compound, space group, case, functional, remark, result
CuH, P63mc, electrons, r2SCAN with spin–orbit coupling, "The undoped crystal's own electrons and holes change the coefficient by 10 μV/K or more up to 10¹⁸ per cm³ at 600 K and up to 10¹⁹ at 900 K, and the second set's often at heavier doping and lower temperature too. Those values hang on the gap, and on giving electrons and holes the same relaxation time. r2SCAN usually makes a gap too narrow. HSE06 gives these bands a gap of 1.46 eV", "S (300 K, doping 1e+18 cm⁻³) -503 μV/K; S (300 K, doping 1e+19 cm⁻³) -306 μV/K; S (300 K, doping 1e+20 cm⁻³) -126 μV/K; S (300 K, doping 1e+21 cm⁻³) -28 μV/K"
ordered inverse spinel magnesium gallate, P4122, electrons as charge carriers, r2SCAN with spin–orbit coupling, -, "S (300 K, doping 1e+18 cm⁻³) -340 μV/K; S (300 K, doping 1e+19 cm⁻³) -157 μV/K; S (300 K, doping 1e+20 cm⁻³) -43 μV/K"
Na2UTeO7, Ama2, p-type transport, HSE06 with spin–orbit coupling, "The holes are so heavy that they may hop rather than move in bands, which the calculation assumes", "S (300 K, doping 1e+18 cm⁻³) 745 μV/K; S (300 K, doping 1e+19 cm⁻³) 546 μV/K; S (300 K, doping 1e+20 cm⁻³) 349 μV/K; S (300 K, doping 1e+21 cm⁻³) 155 μV/K"
InF, P4/nmm, electrons, r2SCAN with spin–orbit coupling, "The undoped crystal's own electrons and holes change the coefficient by 10 μV/K or more up to 10²⁰ per cm³ at 300 K, up to 10²¹ at 600 K and up to 10²¹ at 900 K, and the second set's often at heavier doping and lower temperature too. Those values hang on the overlap, and on giving electrons and holes the same relaxation time. r2SCAN can close a real gap. HSE06 gives these bands no gap", "S (300 K, doping 1e+18 cm⁻³) -7 μV/K; S (300 K, doping 1e+19 cm⁻³) -7 μV/K; S (300 K, doping 1e+20 cm⁻³) -8 μV/K; S (300 K, doping 1e+21 cm⁻³) -9 μV/K"